Calculated properties

[r2SCAN+rVV10] H/GaN(0001), with the reaction site excluded from the H coverage, reaction CH3* + H* → CH2* + H2(g) (elimination from an adsorbed fragment; the group's H leaves with the other site's H) at two neighbouring top atoms (Ga-CH3 and Ga-H), θ(H) = 3/4, in-plane cell area 1.05 nm²: Bader charge on the reacting Ga atom in the transition state = 1.61 e, Bader charge on the reacting C atom in the transition state = -0.83 e
[r2SCAN+rVV10] 5-coordinated surface site of GaF3 (01-12), ligand transfer F* + SiCl2(CH3)2 → Cl* + SiFCl(CH3)2, which hands Cl to a top Ga atom (originally bonded to 5 F), 2.01 nm^2 surface supercell: Bader charge on the reacting Ga atom in the transition state = 2.17 e, Bader charge on the reacting F atom in the transition state = -0.77 e, Bader charge on the reacting Si atom in the transition state = 2.90 e, Bader charge on the reacting Cl atom in the transition state = -0.65 e
[r2SCAN+rVV10] hydroxylated β-Ga2O3(010), with 5.8 terminal OH and 5.8 bridging OH per nm², reaction O-GaEt2* + H2O → O-GaEt(OH)* + C2H6 (co-reactant's ligand exchange; following O-H* + GaEt3 → O-GaEt2* + C2H6; the grafted Ga is bonded to one O and one OH of the surface), 1.37 nm² cell: Bader charge on the reacting Ga atom in the transition state = 1.70 e, Bader charge on the reacting C atom in the transition state = -0.42 e, Bader charge on the reacting O atom in the transition state = -1.20 e, Bader charge on the reacting H atom in the transition state = 0.45 e
[r2SCAN+rVV10] α-cristobalite SiO2(101) with 4.9 Q3 silanols (single Si-OH) per nm², reaction O-GaEt2* + H2O → O-GaEt(OH)* + C2H6 (co-reactant's ligand exchange; following O-H* + GaEt3 → O-GaEt2* + C2H6; the grafted Ga is bonded to one O and one OH of the surface), periodic surface cell, 1.63 nm²: Bader charge on the reacting Ga atom in the transition state = 1.65 e, Bader charge on the reacting C atom in the transition state = -0.45 e